Computed values

CaAl2 (P6/mmm), started as P-3m1; vdW-DF-cx; electronic density of states near the Fermi level (within about 0.2 eV): 0.428 states/eV per atom; total-energy difference E − E_P6/mmm: -2.20 meV per atom
Na2S (Pnma); r2SCAN meta-GGA; E<sub>form</sub>: -1.3 eV/atom; vs observed: Na2S (cubic, Fm-3m): formation enthalpy = -372 kJ/mol (298 K)
rutile HfO<sub>2</sub>; SCAN; E<sub>form</sub>: -3.9 eV/atom; vs observed: HfO2 (phase not stated): formation enthalpy = -1140 kJ/mol (298 K)
W<sub>2</sub>SeTe<sub>3</sub> (P-6m2), ordered P3m1 structure with 0% unlike-atom pairs; rev-vdW-DF2; theoretical bandgap energy: 0.4 eV